Computed values

Crystal & Case & Theory & Smallest-magnitude principal value of the ¹H hyperfine tensor [MHz] & Intermediate-magnitude principal value of the ¹H hyperfine tensor [MHz] & Largest-magnitude principal value of the ¹H hyperfine tensor [MHz] \\
\hline
wurtzite aluminum nitride & carbon–hydrogen complex (C$_{\mathrm{N}}$–H$_{\mathrm{i}}$), charge +1, spin 1/2, about Cs symmetry, nucleus: H with 1 C at 1.10 Å, part of the defect, 1.1 Å from the atom with the most spin & HSE06 hybrid DFT & -12.6 & -30.8 & -67.4 \\